Q: What does PBE0-D3(BJ)//ωB97X-D3(BJ) give for the bimolecular gas-phase exchange MoO2Cl2 + AlH(CH3)2 → MoH(O)2Cl + Al(CH3)2Cl (remark: not checked against measurements; the saddle lies below the separated products)?
A: The activation enthalpy at 298 K (from separated reactants, singlet path) is -86.3 kJ/mol.

Task: estimate the r²SCAN+rVV10 result for a loss peak (mostly the bend of NH bonded to two Si) in the infrared difference spectrum (after less before, reacting groups only, field normal to the surface, 20 cm-1 line width) of the step N-H* + SiMe3Cl → N-SiMe2Cl* + CH4 on β-Si3N4(0001) surface terminated with 6.0 NH2 and 6.0 NH per nm² (1.5 nm² cell) (remark: not checked against measurements; the product may have lower forms).
Answer: infrared intensity lost (per cell, as that of one line of the same height) 8.9 km/mol

Q: What does DFT-PBEsol give for the band of the skeletal bend at Mo bonded to five F and O (one mode per cell) at the reacting site before the step O-MoF5* + H2O → O-MoF4(OH)* + HF (earlier: MoF6 binds at O-H and loses F as HF) on hydroxyl-terminated α-Al2O3(0001) (15.3 μ-OH/nm²) (1.4 nm² cell) (remark: such values missed their lab check in r2SCAN+rVV10; less sure, as it couples to atoms that were held)?
A: The harmonic wavenumber is 311 cm-1.

Task: estimate the rev-vdW-DF2 result for Si adatom on Al-terminated Al3Ti(110).
Answer: net Bader charge on the adsorbate -1.34 e, work function change on adsorption (one adsorbate per 1.4 nm²) 0.06 eV and highest harmonic wavenumber of the adsorbate 263 cm-1

Task: estimate the DFT-r2SCAN result for an O atom (bonded to 2 Ga and 2 Zn; 2.64 Å from the defect) at interstitial H (charge -1; as H on metal; nearest metals Zn at 1.6 Å, Ga at 1.9 Å, Zn at 2.3 Å, Ga at 2.8 Å and Ga at 3.0 Å) in non-crystalline In–Ga–Zn oxide with [In]:[Ga]:[Zn] = 2:3:1 (remark: not checked against measurements; a learned potential made the glass; usually not the lowest form at this charge; without the cell's charged background, about 0.2 eV higher per unit of positive charge; with the core hole its sign may differ).
Answer: initial-state O 1s binding-energy shift (relative to its element's mean in the defect-free film) 0.02 eV and initial-state O 1s binding-energy shift (relative to the same atom without the defect) -0.07 eV

Task: estimate the r²SCAN (VASP) result for substitutional Pb solute on the Al site at a coherent (111) twin boundary in Al (Fm-3m) (remark: this method missed its lab check).
Answer: change in the fault energy per 1% of sites (estimated for a dilute random solution) -3.4 mJ/m²

Q: What does PBE0-D3(BJ)/SMD//B3LYP-D4 give for the aqueous oxidation of the Si-Si bond of SiH3-SiH3 (a cluster model of silicon) by H2SO5 (3 further explicit waters, etchant at 1 mol/L, its parts already together, one-step oxidation) (remark: this method missed its lab check)?
A: The Gibbs energy barrier at 25 °C (largest rise from the reactants or any minimum reached first) is 114.8 kJ/mol and the log10 of the Eyring rate per bond in s⁻¹ (25 °C, 1 mol/L of preassociated etchant) is -7.3.

Q: What does B2GP-PLYP-D3(BJ)//ωB97X-D3(BJ) give for the electron-impact fragmentation of Mo(CO)(NH3) gas into the anion Mo(NH3)⁻ and the cation CO⁺ (remark: not checked against measurements; spin-contaminated)?
A: The thermochemical threshold energy at 0 K is 15.07 eV.

Task: estimate the HSE06 on r²SCAN geometries result for a Ga atom (bonded to 4 O; 2.78 Å from the defect) at interstitial H (charge -1; as H on metal; nearest metals In at 1.8 Å, In at 2.0 Å, Ga at 2.8 Å, In at 3.1 Å and Zn at 3.2 Å) in non-crystalline In–Ga–Zn oxide with [In]:[Ga]:[Zn] = 2:2:1 (remark: such values missed their lab check; a learned potential made the glass; usually not the lowest form at this charge; the sign means little, as η is near 1).
Answer: quadrupole coupling C_Q of ⁷¹Ga 8.8 MHz

Task: estimate the DFT-r2SCAN result for antisite boron on the nitrogen sublattice in hexagonal BN (at the measured lattice, charge -2, atom: N with 3 B at 1.42 to 1.55 Å, 2.8 Å from the defect).
Answer: Bader charge of N (ground state) -2.20 e and change in the Bader charge of N (from the perfect crystal) 0.02 e

Task: estimate the ωB97M-V/SMD//B3LYP-D4 result for the second transition state in the aqueous cleavage of the Si-O bond of Si(OSiH3)2(CH3)-OSiH3 (a cluster model of a low-k organosilicate) by H2PO4⁻ (3 further explicit waters, etchant at 1 mol/L, associative path; at this point: Si-O breaks and H transfer).
Answer: Si-O Wiberg bond order (bond to the leaving group) 0.28, intrinsic atomic orbital charge on the central Si 1.77 e and intrinsic atomic orbital charge on the leaving O -0.98 e

Task: estimate the HSE06 on r²SCAN geometries result for a Zn atom (bonded to 4 O; to 5 O without the defect; 3.99 Å from the defect) at interstitial H (charge -1; as H on metal; nearest metals Zn at 1.6 Å, In at 1.9 Å, Zn at 2.4 Å, Zn at 2.7 Å and In at 2.8 Å) in amorphous oxide of In and Zn in the atomic ratio 1:1 (remark: such values missed their lab check; a learned potential made the glass; usually not the lowest form at this charge; the sign means little, as η is near 1).
Answer: quadrupole coupling C_Q of ⁶⁷Zn 18.2 MHz